HSE gives ordered Mg0.5Hg0.5O (space group R-3m) (at a pressure of 8 GPa) a lattice constant a of 3.115 Å, a lattice constant c of 17.92 Å, a density of 8.498 g/cm³, a mean distance to the nearest neighbour of 1.990 Å and a change in volume of -6.986 %. MACE-MPA-0+D3(BJ) (machine-learned potential) gives Cd1 Rb1 Sb1 (space group P63/mmc) a bulk modulus of 25 GPa. GGA-PBEsol gives B4 Co5 Ir1 Sc2 (space group Cmmm) a transverse speed of sound in a polycrystal of 4.024 km/s and an elastic Debye temperature of 610.3 K. N12 gives N1 P1 Sc2 (space group R-3m) a density of states within about 0.2 eV of the Fermi level of 0.184 states/eV per atom, a mean Fermi velocity of 6.180 10⁵ m/s, a Drude plasma energy (mean over directions) of 3.671 eV, a Drude plasma energy (in the basal plane) of 4.041 eV, a Drude plasma energy (along c) of 2.788 eV and a resistivity times mean free path, ρλ (mean over directions) of 23.85 10⁻¹⁶ Ω m². r2SCAN+rVV10 predicts that trinickel silicide (Ni3Si) (space group Pm-3m) has a density of states within about 0.2 eV of the Fermi level of 0.542 states/eV per atom, a mean Fermi velocity of 1.584 10⁵ m/s, a Drude plasma energy (mean over directions) of 1.987 eV and a resistivity times mean free path, ρλ (mean over directions) of 22.56 10⁻¹⁶ Ω m². vdW-DF-cx predicts that Ca1 I1 N1 Sr1 (space group P-3m1) has a shear modulus (Hill average) of 33.98 GPa, a Young's modulus (Hill average) of 84.04 GPa, an elastic constant C11 of 104.6 GPa, an elastic constant C12 of 34.46 GPa and an elastic constant C13 of 25.66 GPa. GGA-PBEsol gives MgCdSe2 (space group Pmc21) an energy of formation of -0.9 eV per atom. r²SCAN predicts that F2 O1 Se1 Y2 (space group R-3m) has an energy of formation of -3.7 eV per atom. HSE predicts that ZrOsIrAl (space group F-43m) has a calculated band gap of 1.1 eV. GGA-PBEsol predicts that Al3 Rh2 Ta1 (space group P4/mmm) has a bulk modulus of 191 GPa. HSE predicts that As1 Br6 Cs2 Na1 (space group Fm-3m) has a calculated smallest direct gap of 3.438 eV. HSE gives Hf1 Pt1 Zn2 (space group Fm-3m) a volume of 16 Å³ per atom. HSE gives LaCu2Ga3 (space group P6/mmm) a density of states within about 0.2 eV of the Fermi level of 0.247 states/eV per atom. HSE03 predicts that Ag1 Ca1 Pd2 Zn2 (space group P-3m1) has a lowest optical phonon at the zone centre (negative if imaginary) of 66.78 cm⁻¹. DFT-LDA gives Pd5 Ti1 Zn1 (space group P4/mmm) a density of states within about 0.2 eV of the Fermi level of 0.728 states/eV per atom. SCAN+rVV10 predicts that anatase-type SnO2 (space group I41/amd) has an energy relative to the Pnma structure of -62.60 meV/atom. GGA-PBEsol predicts that ordered CdS0.25Se0.25Te0.5 (space group R3m) has a bulk modulus of 47 GPa. SevenNet-l3i5 (machine-learned potential) gives Cs2 Mg1 Pb1 Se4 (space group I-42m) a volume of 37 Å³ per atom. PET-OMat-S (machine-learned potential) predicts that Au5 Ni1 (space group P4/mmm) has an elastic constant C44 of 25.97 GPa, a Poisson's ratio (Hill average) of 0.441, a longitudinal speed of sound in a polycrystal of 3.091 km/s, a transverse speed of sound in a polycrystal of 1.004 km/s and an elastic Debye temperature of 133.2 K. DFT-LDA predicts that Cs1 Cu1 F6 Fr2 (space group Fm-3m) has a net moment of 0.2 μB per atom. PBE0 gives Bi1 F5 O1 Tl2 (space group I4mm) a lowest optical phonon at the zone centre (negative if imaginary) of -44.25 cm⁻¹. DFT-LDA predicts that Al1 Rh2 Zn1 (space group Fm-3m) ([001] axis strained uniaxially by +2%) (remark: without LO-TO splitting) has a top optical phonon of 309 cm⁻¹. MACE-MPA-0 (machine-learned potential) predicts that As1 Co1 Ni1 (space group P4/nmm) has a volume of 13 Å³ per atom. BEEF-vdW predicts that C1 N2 O3 Y6 (space group C2/m) has a calculated band gap of 0.0 eV. rVV10 predicts that Mg2H2O3 (space group P-3m1) (-2% uniaxial strain along [11-20]) has a lowest optical phonon at the zone centre (negative if imaginary) of 139.5 cm⁻¹. GGA-PBEsol gives Ir1 Ta1 (space group I41/amd) an elastic Debye temperature of 300.3 K. optB86b-vdW predicts that RuIr3 (space group Pmmm) has a volume of 14 Å³ per atom. SevenNet-0 (machine-learned potential) predicts that Co4N (space group Pm-3m) (+1.5% biaxial strain in the (111) plane) has a volume of 10 Å³ per atom. optB86b-vdW predicts that Ag3 Au1 Cs1 P2 Rb1 (space group Cm) has an energy of formation of -0.2 eV per atom. PET-MAD-S 1.6 (machine-learned potential) gives ordered Cs2Se0.5S2.5 (space group Cm) an energy of formation of -1.0 eV per atom. PET-OMat-S (machine-learned potential) predicts that Au1 Pd2 Pt1 (space group P4/mmm) has a shear modulus (Hill average) of 38.81 GPa, a Young's modulus (Hill average) of 108.3 GPa, an elastic constant C11 of 243.8 GPa, an elastic constant C12 of 118.5 GPa, an elastic constant C13 of 158.0 GPa and an elastic constant C33 of 197.3 GPa. SevenNet-l3i5+D3(BJ) (machine-learned potential) gives Au1 Cs1 O2 (space group C2/m) a volume of 21 Å³ per atom.